Computed values

At the DFT (r2SCAN) level, η-carbide W3Mn3C shows a shear modulus of elasticity of 143 GPa, an elastic modulus of 348 GPa, a Poisson ratio (ν) of 0.22, a theoretical density of 13.5 g/cm3, an incompressibility K of 206 GPa and a Ranganathan–Ostoja-Starzewski anisotropy index of 0.01.
At the DFT (r2SCAN) level, Ti10Nb4Ga in C2/m shows a total magnetic moment per atom of 0.00 μB/atom.
At the DFT (r2SCAN) level, Pd8Ge2Se in C2/m, #12 shows a shortest Pd–Ge distance of 2.42 Å and a shortest Pd–Se distance of 2.58 Å.
At the DFT (r2SCAN) level, iron palladium in P4/nmm, #129 shows a DOS at the Fermi level of 0.61 per eV per atom.
At the DFT (r2SCAN) level, Gd3NSe3 in Pnma, #62 shows a 5d orbital population per Gd atom (occupied states) of 1.5, a normalized first moment of the occupied Gd 5d projected density of states about the VBM of -2.28 eV, a 4f orbital population per Gd atom (occupied states) of 7.1, a normalized first moment of the occupied Gd 4f projected density of states about the VBM of -4.28 eV, a 2p orbital population per N atom (occupied states) of 4.0 and a normalized first moment of the occupied N 2p projected density of states about the VBM of -1.63 eV.
At the DFT (r2SCAN) level, HgB12H12 in C2/c, #15 shows an average volume of mercury atoms by Bader partitioning of 22.4 Å3, an average volume of boron atoms by Bader partitioning of 6.6 Å3 and an average volume of hydrogen atoms by Bader partitioning of 10.6 Å3.
According to r2SCAN+U, Ba3TiTa2O9 in P-1, #2 has a largest spin magnetic moment in an atom-centered sphere of 1.07 μ_B.
According to DFT (r2SCAN), Yb4Rh7Sb6 in Im-3m, #229 has a DOS at the Fermi level of 1.44 per eV per atom.
According to DFT (r2SCAN), MnPd9Sb2 in P4/mmm, #123 has a total magnetic moment per atom of 0.00 μB/atom.
According to DFT (r2SCAN), ScHf2TiP4 in P2/m, #10 has a Ti NQCC (absolute value) of 4.84 MHz and a highest NQR transition frequency for Ti of 1.04 MHz.
According to DFT (r2SCAN), YCuAu in P-6m2, #187 has a 11 component of the elastic stiffness tensor in Voigt notation of 156 GPa, a 12 component of the elastic stiffness tensor in Voigt notation of 124 GPa, a 13 component of the elastic stiffness tensor in Voigt notation of 64.3 GPa, a 33 component of the elastic stiffness tensor in Voigt notation of 106 GPa and a 44 component of the elastic stiffness tensor in Voigt notation of 20.6 GPa.
According to DFT (r2SCAN), YAg3Sc2Se6 in C2/m, #12 has an effective mass of holes at 9° to the a-axis of 0.30 m_e, a hole effective mass along b of 0.38 m_e and a hole effective mass mh* at 9° from the (001) normal of 0.68 m_e.
According to r2SCAN shifted to the HSE06 gap, LiRa4Bi3O12 in Im-3m, #229 has a direct-transition absorption coefficient α(589 nm) of 0.88 per μm and a limiting efficiency of a 0.5-micrometre-thick solar cell based on the direct absorption spectrum of 17.2 %.
At the hybrid DFT (HSE06) level, SnSiSe3 in P-31m, #162 shows a calculated Eg^SOC of 0.00 eV.
At the DFT (r2SCAN) level, V3Mn2Ru in P4/mmm shows a Drude plasma energy ħΩ_p of 4.05 eV, a root mean square (RMS) electron velocity on the Fermi surface of 3.66 ×10⁵ m/s, a ρ0λ product of 12.2 ×10⁻¹⁶ Ω m², a minimum plasma energy ħω_p of 3.60 eV, a maximum Drude plasma frequency of 4.25 eV and a resistivity–mean free path product along the best axis of 10.8 ×10⁻¹⁶ Ω m².
At the r2SCAN+rVV10 level, Ba6Bi2AsS in P2_1/c, #14 shows an average volume of barium atoms by Bader partitioning of 34.7 Å3, an average volume of bismuth atoms by Bader partitioning of 67.8 Å3, an average volume of arsenic atoms by Bader partitioning of 46.1 Å3 and an average volume of sulfur atoms by Bader partitioning of 37.3 Å3.
According to hybrid DFT (HSE06), CuNi2Fe3(PO4)6 in R3, #146 has a calculated bandgap energy of 0.00 eV.
At the r2SCAN + spin-orbit coupling level, RbNaBeBr4 in P21/m shows a valence-band spin splitting of 0.00 meV, a valence-band spin-splitting strength αv of 0.00 eV Å, an energy separation of the spin-split conduction bands of 0.00 meV and a spin-splitting parameter α of the conduction band of 0.00 eV Å.
At the r2SCAN shifted to the HSE06 gap level, Ra2GdAg5S6 in C2/m, #12 shows a calculated energy difference ΔE (absorption onset minus band gap) of 0.25 eV, a photon energy at which the direct absorption coefficient reaches 10 μm⁻¹ of 3.19 eV, a direct-transition absorption coefficient α(589 nm) of 0.00 per μm and a limiting efficiency of a 0.5-micrometre-thick solar cell based on the direct absorption spectrum of 12.4 %.
At the DFT (r2SCAN) level, HfZn3 in P6_3/mmc, #194 shows an unscreened free-electron (Drude) plasma energy of 4.58 eV, a minimum Drude plasma frequency over polarization directions of 4.39 eV, an energy of the lowest-lying plasmon of 15.35 eV, a −Re(ε)/Im(ε) at a wavelength of 633 nm of 0.13, a solar absorptivity of the opaque material of 42 % and a luminous transmittance T_lum for a 10 nm thin film of 25 %.
According to DFT (r2SCAN), HfZnIn in P6_3/mmc, #194 (remark: metallic, and in good metals electrons carry most of the heat) has an electronic thermal conductivity LσT at 300 K (Wiedemann–Franz) of 27 W m⁻¹ K⁻¹, a K/G of 1.66, a longitudinal wave velocity of 4.36 km/s, a vt of 2.52 km/s, a mean acoustic wave velocity of 2.80 km/s, a Debye temp. of 312 K and a minimum phonon thermal conductivity of 0.74 W m⁻¹ K⁻¹.
At the DFT (r2SCAN) level, MnRh4In3 in P4/mmm shows an unscreened free-electron (Drude) plasma energy of 4.08 eV, a minimum Drude plasma frequency over polarization directions of 3.97 eV, an energy of the lowest-lying plasmon of 12.76 eV, a solar absorptivity of the opaque material of 46 %, a luminous transmittance T_lum for a 10 nm thin film of 26 % and a hyperbolic window width of 0.00 eV.
According to r2SCAN+U+rVV10, Cs4Mn3SnBr12 in Im-3m, #229 has a cell volume per atom of 32.8 Å³/atom.
According to DFT (r2SCAN), Na2HgPb in Cmcm, #63 has a hyperbolic window width of 0.00 eV and an interband ε2 averaged over 800–2500 nm of 39.